compound	space group	system	functional	remark	result
B-doped wurtzite GaN with B on 4.17% of cation sites	-	(0001) film at +2% biaxial strain, one quasi-random Ga46B2N48 cell	r²SCAN+rVV10	-	average volume per cation 22.74 Å³; unit-cell c/a ratio 1.582; mean wurtzite internal parameter u 0.3811; half the trace of the in-plane stress tensor (tensile positive) 8.5 GPa
SrAs3	C2/m	r2SCAN structure, axes c < b < a	r²SCAN	without dispersion, so weakly bound layers or chains may lie too far apart; its Fermi surface is small, so slight doping could change this greatly	resistivity × mean free path (constant MFP, based on direction-averaged conductivity) 346 ×10⁻¹⁶ Ω m²
Al-doped wurtzite Ga₀.₇₅Sc₀.₂₅N with Al on 33.3% of cation sites	-	stress-free, one quasi-random Ga20Al16Sc12N48 cell	r²SCAN+rVV10	-	average volume per cation 23.31 Å³; unit-cell c/a ratio 1.574; mean wurtzite internal parameter u 0.3867
MgO	Fm-3m	in shear on (110) along [1-10], other stresses relaxed	r²SCAN	-	minimum phonon frequency over q-points commensurate with a small supercell at a shear strain of 14% (excluding acoustic modes at Γ, imaginary given as negative) 1.24 THz
surface step Al(Me-amd)Cl₂* → AlCl₂* + Me-amd* on the Al/Ir-terminated IrAl(110) surface	-	Me-amd: N,N'-dimethylacetamidinate	rev-vdW-DF2	this method puts whole depositions too far uphill	energy change of the surface reaction, each species adsorbed on its own 0.13 eV
the aqueous cleavage of the Si-H bond of SiH2F-H by water	-	3 further explicit waters, in pure water, associative path	LC-ωPBE-D3(BJ)/SMD//B3LYP-D4	this method missed its lab check	largest free energy barrier at 25 °C measured from the reactants or any preceding minimum 70.9 kJ/mol; log10(k_Eyring/s⁻¹) per bond at 25 °C in pure water 0.4
an isolated pair of neutral Cr and Pd atoms	-	lowest electronic state found, relative to the separate atoms	scalar-relativistic MP2	not checked against measurements	interaction energy at a separation of 1.3 Å 25.12 eV; interaction energy at a separation of 1.4 Å 14.97 eV; interaction energy at a separation of 2 Å -0.157 eV; interaction energy at a separation of 2.2 Å -0.631 eV
H-terminated Si(100)-(2×1), one H per surface dimer atom	-	reaction Si-H* + Hf(NEtMe)4 → Si-Hf(NEtMe)3* + HNEtMe (Hf(NEtMe)4 = tetrakis(ethylmethylamido)hafnium), 1.18 nm² cell	rev-vdW-DF2//r²SCAN+rVV10	not checked against measurements	reaction energy with the products still adsorbed, referenced to the separated reactants -0.43 eV; reaction energy from the separated reactants to the separated products -0.23 eV; desorption energy of the gaseous by-product 0.20 eV
zircon-type ZrSiO₄	-	point defect Naᵢ, in the lowest form on its migration path	GGA-PBEsol	not checked against measurements	lowest of the three principal elastic dipole components, charge +1, Fermi level pinned to the VBM (positive = lattice dilation) 3.6 eV; median eigenvalue of Pij for q = +1 and EF = Ev (positive = lattice expansion) 10.0 eV; largest elastic dipole eigenvalue at charge +1, Fermi energy at the valence-band maximum (positive if the lattice expands) 15.8 eV
monolayer HfS₂ on monolayer ZrS₂ (parallel, AbC AbC stacking)	-	sites lettered from the bottom, anions in capitals, strained to a common lattice	HSE06-D3(BJ) on r²SCAN+rVV10 geometries	not checked against measurements	electrostatic potential of the top vacuum region relative to the bottom one 19.0 mV
Ca5Ge3	I4/mcm	r2SCAN structure	HSE	the structure isn't fully relaxed; its Fermi surface is small, so slight doping could change this greatly	average Fermi velocity 2.75 ×10⁵ m/s
orthorhombic RuSb	No. 62	-	PBEsol + Boltzmann transport	the same calculation in r2SCAN missed its lab check; the mean free path is too short for Boltzmann transport to be reliable	EMFP at 295 K, ∥ a (ρλ product / phonon-limited resistivity) 1.48 nm; electron mean free path λ along b at 295 K, from the ρλ product and the phonon-limited resistivity 2.45 nm; c-axis electron mean free path at 295 K, ρλ/ρph 1.75 nm; current-weighted electron MFP along a at 295 K 1.81 nm; current-weighted electron MFP along b at 295 K 2.90 nm; current-weighted average electronic mean free path in the c direction at 295 K 2.08 nm